First-principles data

α-cristobalite SiO2(101) with 4.9 Si-CH3 per nm², etch step (*O)3Si(CH3) + H2O(g) → (*O)2Si(CH3)(OH) + *OH (H2O breaking the Si-O back bond), A_cell = 1.63 nm²; r²SCAN+rVV10 (remark: this method missed its lab check on barriers; a lower path may exist); activation barrier (from the adsorbed state): 1.83 eV; transition-state energy (relative to the separated reactants): 1.42 eV; reverse barrier: 0.43 eV; overall barrier (largest rise from any state to a later one): 1.83 eV